Calculated properties

Task: estimate the LAK on r2SCAN geometries result for an O atom (bonded to 1 In, 1 Ga and 1 Zn at 1.85 to 2.03 Å) in amorphous InGaZnO4 with a low mass density of 5.24 g cm⁻³ (defect-free, melt-quenched sample 1) (remark: such values missed their lab check; a learned potential made the glass).
Answer: quadrupole coupling C_Q of ¹⁷O 5.30 MHz